Calculated properties

crystal, symmetry, theory, remark, result
TiTaO4, C2, r2SCAN+U, -, cell volume per atom 11.4 Å^3/atom
SrInSn4, Immm, r²SCAN, -, "current spin polarisation (positive for majority spin) 0.00 %; smallest unscreened plasma frequency for any polarisation direction 3.28 eV; highest Drude plasma frequency along any direction 5.68 eV; ρλ 19.6 10⁻¹⁶ Ω m²; best-axis ρλ product 14.2 10⁻¹⁶ Ω m²; resistivity × electron MFP, worst axis 38.0 10⁻¹⁶ Ω m²"
K2Hf3O6(O2), Pmmn, r2SCAN0, -, theoretical bandgap energy 4.99 eV
Zr3RuOs2, P-3m1, r²SCAN, -, total magnetic moment per atom 0.00 Bohr magnetons per atom
Bi4As4O11S, P1, r2SCAN+D4, -, formation energy per atom -1.27 eV/atom
Ti3W2O12, Pbcn, HSE, -, theoretical bandgap energy 3.73 eV
Pt3As2Se9, P31m, r2SCAN+D4, -, ρ 7.04 g cm⁻³; energy relative to competing phases 12 meV/atom
HfTe, P4/nmm, r2SCAN+D4, -, elastic shear modulus 34 GPa; E-modulus 82 GPa
CdTa2N4, Fd-3m, r²SCAN, -, elastic shear modulus 103 GPa; E-modulus 267 GPa
Al2Sn3F12(10-11) slab, R3c, r²SCAN, perhaps lowered by a distortion, specific surface energy 0.24 J/m²
BiRh3S6, P-31c, r2SCAN+rVV10, -, total magnetic moment per atom 0.00 Bohr magnetons per atom
hexagonal Laves phase ScOs2, -, r²SCAN, -, formation energy per atom -0.42 eV/atom
ZnRh2Se4, Fd-3m, HSE, -, theoretical bandgap energy 1.33 eV
In2SnTa2O6, C2/m, r2SCAN+rVV10, -, incompressibility 90 GPa
SrPt2B2C, I4/mmm, r²SCAN, -, incompressibility 179 GPa
K2GaV3O10, Pna21, r2SCAN+U, -, elastic shear modulus 35 GPa; E-modulus 90 GPa